crystal & system & theory & remark & film-center polar displacement along the bulk polar direction divided by the bulk polar displacement [%] & magnitude of the cation off-centring relative to the anions, parallel to the surface, at the centre of the film [Å] & magnitude of the cation off-centring relative to the anions, perpendicular to the surface, at the centre of the film [Å] \\
\hline
freestanding (010)-oriented HfO₂ thin film 6 cation layers thick, cut from the ferroelectric orthorhombic Pca2_1 phase & polar axis c, with 2 HF taken up on each face per 26 Å² cell & r2SCAN+rVV10 & not checked against measurements & 101 & 0.290 & 0.000 \\